Computed values

BaY₂O₄ (Pnma); HSE06; magnetic moment 0.00 μB per atom
Li₂BaSnTe₄ (I4̄2m); PBEsol, with HSE06's band energies; n-type weighted mobility μn(md*/m0)^(3/2) 23 cm²/(V s); electron mobility along [001] (tetragonal) or [0001] (trigonal or hexagonal) 130 cm²/(V s)
Th6N5 (C2/m), (131) surface; r2SCAN; electron work function 2.18 eV
GdCu₂ (Imma); r2SCAN, with independent particles; thin-film extinction coefficient (k) at λ = 365 nm 2.49; optical constant n of the film at a wavelength of 365 nm 1.88
Li6UPd12 (R-3); r2SCAN; calculated energy gap 0.00 eV
inverse spinel Zn₂SnO₄ (Imma), (001) face; r2SCAN; γ_surf 1.39 J m⁻²
3R-NbS₂ (R3m), scheme: MBD-FI, parts: layers; HSE06 without dispersion (on r2SCAN+rVV10's structures); HSE06 exfoliation energy without dispersion correction -2.1 meV/Å²
GaSiO₃ (I4₁/a); r2SCAN+rVV10; volume 15.1 Å3/atom
chalcopyrite MgSnAs₂, start: r²SCAN; GW (G0W0@r2SCAN); calculated energy gap 1.49 eV
FeCo₃Al₂ (P3̄m1); r2SCAN+rVV10; magnetic moment 0.85 μB per atom
double perovskite Sr₂LuBiO₆, (101̄) face; r2SCAN; γ_surf 1.26 J m⁻²
KNO₂ (Cm); the Bethe-Salpeter equation for an X-ray absorption spectrum (on r2SCAN's bands); Bethe–Salpeter N 1s photoabsorption cross section at the lowest-energy peak 7.35 Mb
Ga₄SnSb₂Te (I4̄2m); r2SCAN+rVV10; shear modulus μ 30 GPa; tensile modulus 76 GPa
Sc6CoRu5 (Immm); r2SCAN; bulk modulus B0 137 GPa
K₂Sb₃S₆ (C2/m); r2SCAN+rVV10; theoretical density 3.55 g/cc; energy relative to competing phases 93 meV atom⁻¹; E_coh per atom 3.23 eV/atom; Fermi-level density of states 0.69 per eV per atom
SrZnMoF₇ (P2₁/c); r2SCAN; formation energy -3.06 eV/atom
Lu₃CuGeSe₇ (P6₃); AMSET without the carriers' screening of phonons (r2SCAN's bands fitted to HSE06's, with spin-orbit coupling); n-type carrier mobility at 900 K computed with AMSET 12 cm²/(V s); AMSET power factor at 900 K and optimal electron doping 6.0 μW/(cm K²); thermoelectric power from AMSET for 10¹⁹ electrons/cm³ at 900 K -382 uV/K; zT_max (n-type, 900 K, assumed κ_lat) 0.45; electron drift mobility along the second-best axis at T = 900 K from AMSET 8 cm²/(V s); 1/τ_POP (electrons, pure crystal, 900 K) 275.6 per ps
SrAg₂In₅ (Immm), (101) face; r2SCAN; γ_surf 0.59 J m⁻²
U₃Ru₄P₄ (Immm); r2SCAN; theoretical density 11.69 g/cc; energy relative to competing phases 49 meV atom⁻¹; E_coh per atom 5.92 eV/atom; Fermi-level density of states 0.74 per eV per atom
BaPdGe2 (Cmcm); r2SCAN; volume 23.6 Å3/atom
3C-SiC (F4̄3m), (111) face; r2SCAN (remark: may be polar); γ_surf 4.25 J m⁻²; vs measured: SiC (phase not stated): mean surface energy = 2.8 J/m² (ceramic)
HfPd₅Ge (P4/mmm); r2SCAN; magnetic moment 0.00 μB per atom
Y₃Zr₂N₄ (C2/m); r2SCAN; electron-phonon resistivity at 300 K 34.2 μΩ cm
Li₃Ti₄O₈ (R3̄m); r2SCAN; bulk modulus B0 129 GPa